Computed values

Crystal & Space group & Theory & Excess enthalpy over a mechanical mixture of C2 Ag$_2$CdSnS$_2$Se$_2$ and C2 Cu$_2$CdSnS$_2$Se$_2$ [meV atom⁻¹] \\
\hline
CuAgCdSnS$_2$Se$_2$ & P1 & AM05 & -1.757 \\